When La5Sc4 (I4/mmm) is calculated with DFT-r2SCAN, the formation energy from the elements is 0.1 eV atom⁻¹. We ran DFT-r2SCAN on Li2Pb3PuS6 (C2/m) and found that its effective hole mass 10° away from the [101] direction is 0.42 mₑ, its effective hole mass 11° away from the [10−1] direction is 1.1 mₑ and its hole effective mass along b is 2.2 mₑ. We ran DFT-r2SCAN on Ca3Pd (Pnma) and found that its main component V_zz of the EFG tensor at Pd is 5.21 ×10²¹ V/m², its EFG asymmetry parameter η at the Pd site is 0.39, its absolute value of eQV_zz/h at the palladium nucleus is 83.1 MHz and its highest-frequency Pd NQR line is 24.2 MHz. We ran r2SCAN+rVV10 shifted to the HSE06 gap on BiSbI6 (C2) and found that its long-wavelength refractive index is 2.69, its ion-clamped dielectric constant is 7.21, its RI at 589 nm is 3.07, its birefringence in the long-wavelength limit is 0.057, its optical anisotropy Δn (589 nm) is 0.125 and its threshold energy for direct absorption of 1 per micrometer is 2.66 eV. We ran DFT-r2SCAN on Ti3CrIr2 (Cmmm) and found that its elastic constant C11 is 373 GPa, its elastic constant C12 is 170 GPa, its elastic constant C13 is 142 GPa, its elastic constant C22 is 376 GPa, its elastic constant C23 is 137 GPa and its elastic constant C33 is 400 GPa. When BaCu2Au9 (I4_1/amd) is calculated with DFT-r2SCAN, the ε_1 at 633 nm is -10 and the dielectric loss factor ε″ at 633 nm wavelength is 8.5. We ran DFT-r2SCAN on L10 PtHg and found that its C_abs/V of a small sphere in water (400–700 nm) is 20 μm²/μm³ and its C_abs/V of a small sphere in water (700–1350 nm) is 6.3 μm²/μm³. We ran DFT-HSE06 on Ba2SrCaS4 (P2/m) and found that its calculated direct band gap is 3.12 eV and its calculated band-gap energy (incl. SOC) is 3.06 eV. We ran DFT-r2SCAN on HfZrCSb (P-3m1) and found that its formation energy from the elements is -0.9 eV atom⁻¹. When Zr4AgIn3 (I4/mmm) is calculated with DFT-r2SCAN (remark: metallic, and in good metals electrons carry most of the heat), the ratio of bulk modulus to shear modulus is 2.61, the longitudinal sound velocity is 4.43 km/s, the transverse speed of sound is 2.23 km/s, the average speed of sound is 2.50 km/s, the Debye temperature (Θ_D) is 269 K and the minimum phonon thermal conductivity is 0.64 W/mK. We ran DFT-r2SCAN on Mg2AgZn3 (Fmmm) and found that its nearest-neighbour spacing d(Zn–Zn) is 2.51 Å, its distance between the nearest silver and zinc atoms is 2.61 Å, its distance between the nearest magnesium and zinc atoms is 2.92 Å and its distance between the nearest magnesium and silver atoms is 2.96 Å. We ran DFT-r2SCAN on Na2NpO2Cl4 (C2/m) and found that its saturation magnetisation μ_0M_s is 0.056 T. When BaZnInGa2 (Imm2) is calculated with DFT-r2SCAN, the interband imaginary permittivity ε″ at 0.5 eV is 48, the interband imaginary permittivity ε″ at 0.75 eV is 22, the interband imaginary permittivity ε″ at 1 eV is 17, the interband imaginary permittivity ε″ at 1.25 eV is 17, the interband imaginary permittivity ε″ at 1.5 eV is 22 and the interband imaginary permittivity ε″ at 2 eV is 22. When MgCdTe2 (Pmc2_1) is calculated with r2SCAN+rVV10, the bulk elastic modulus is 40 GPa. When YCuAs2 (I4/mmm) is calculated with DFT-r2SCAN, the ε_1 at 633 nm is 3.1 and the dielectric loss factor ε″ at 633 nm wavelength is 13. When Cs3U2NpSe9 (P-3m1) is calculated with r2SCAN+rVV10, the number of 5f electrons per neptunium atom in filled states is 4.0, the occupied Np 5f band center relative to the Fermi level is -1.05 eV, the number of 4p electrons per selenium atom in filled states is 4.4 and the occupied Se 4p band center relative to the Fermi level is -1.83 eV. We ran DFT-r2SCAN on FeRh2Pt (I-4m2) and found that its formation energy from the elements is -0.2 eV atom⁻¹. When Ba3Sr3AgZn2 (P-62m) is calculated with DFT-r2SCAN, the saturation magnetisation μ_0M_s is 0.009 T and the spin polarization at E_F is 4 %. When C13H17FO2 (C2) is calculated with r2SCAN+rVV10, the distance between the nearest hydrogen and oxygen atoms is 0.98 Å, the distance between the nearest carbon and hydrogen atoms is 1.08 Å, the distance between the nearest carbon and fluorine atoms is 1.35 Å, the nearest-neighbour spacing d(C–C) is 1.38 Å and the distance between the nearest carbon and oxygen atoms is 1.41 Å. We ran DFT-r2SCAN on Li3AlN2 (lithium aluminum nitride) (Ia-3) and found that its electron effective mass m* is 0.41 mₑ. We ran DFT-r2SCAN on MnSiN2 (manganese silicon nitride) (Pna2_1) and found that its mean Mn Bader volume is 10.9 Å³, its mean Si Bader volume is 3.2 Å³ and its mean N Bader volume is 14.3 Å³. When NaYbMnO3 (Cmcm) is calculated with r2SCAN+U, the hole density-of-states effective mass is 7.7 mₑ, the N_V (300 K) is 5.4e+20 per cm³ and the spacing between the uppermost valence band and the next one of like spin is 0.00 eV. We ran r2SCAN+rVV10 on Na2Ga2GeSe6 (Fdd2) and found that its hole effective mass along a is 0.87 mₑ, its effective mass of holes in the c direction is 1.4 mₑ and its hole effective mass along b is 3.5 mₑ. When Ca4AgAu5 (P4/mmm) is calculated with DFT-r2SCAN, the worst-axis ρ_0λ is 19.3 ×10⁻¹⁶ Ω m². We ran DFT-r2SCAN on Cu2MgSnS4 (copper magnesium tin sulfide) (I-42m) and found that its average partial charge on copper by Bader partitioning is 0.53 e, its average partial charge on magnesium by Bader partitioning is 1.67 e, its average partial charge on tin by Bader partitioning is 1.53 e and its average partial charge on sulfur by Bader partitioning is -1.06 e. We ran DFT-r2SCAN on the 119Sn Mössbauer parameters of Na2TiSnF8 (Cmmm) and found that its isomeric shift of Sn referred to CaSnO3 or SnO2 is 4.34 mm/s, its tin quadrupole splitting Δ is 1.97 mm/s, its main component V_zz of the EFG tensor at Sn is -23.4 ×10²¹ V/m² and its EFG asymmetry parameter η at the Sn site is 0.30. When LiBaInF6 (P-31c) is calculated with r2SCAN shifted to the HSE06 gap, the ordinary refractive index at 589 nm is 1.45 and the refractive index at 589 nm for light polarized along c is 1.46. When Na3Cr3SnSe8 (R-3m) is calculated with DFT-r2SCAN, the hole eff. mass (ab plane) is 1.0 mₑ and the effective mass of holes in the c direction is 4.4 mₑ. When FeZrBr7 (Pc) is calculated with r2SCAN+U+rVV10, the convex hull distance ΔE_hull is 63 meV/atom and the crystal density is 3.75 g/cc. When Rb3(B12H12)Br (R-3m) is calculated with DFT-r2SCAN, the convex hull distance ΔE_hull is 0.0 meV/atom, the energy of cohesion is 4.31 eV atom⁻¹ and the crystal density is 2.33 g/cc. When Ti3Ni4Bi2Sb2 (I-42m) is calculated with DFT-r2SCAN, the splitting of the top two valence bands is 0.22 eV. When AgZnPO4 (silver zinc phosphate) (I-4) is calculated with DFT-r2SCAN, the ratio of bulk modulus to shear modulus is 4.71, the longitudinal sound velocity is 4.83 km/s, the transverse speed of sound is 1.96 km/s, the average speed of sound is 2.22 km/s, the Debye temperature (Θ_D) is 274 K and the minimum phonon thermal conductivity is 0.83 W/mK.